Simulation summary

CuHg₂GaSe₄ (I4̄), [110]–[001] shear strain: +2.25% / DFT (PBEsol) (remark: without LO-TO splitting) / maximum zone-center phonon frequency (no LO-TO splitting): 239 cm-1
Ca₄H₆BrCl (C2/m) / DFT (r2SCAN) / volume: 14.5 Å³/atom
V₅Mg (Cmmm), lattice fixed to that of V₅Al / DFT (PBEsol) / N(E) within ~0.2 eV of E_F: 1.086 states/eV per atom
LuInSi₂O₇ (C2) / DFT (r2SCAN) / harmonic mean of the directional hole effective masses: 2.984 m₀ / Voigt–Reuss–Hill shear modulus: 66.75 GPa / Hill-averaged Young's modulus: 176.0 GPa / largest normal-mode wavenumber at the simulation cell's Brillouin-zone center: 1119 cm-1 / ΔE_mix vs. C2/m In₂Si₂O₇ and C2/m Lu₂Si₂O₇: 5.422 meV/atom / polycrystalline Poisson's ratio ν (Hill average): 0.318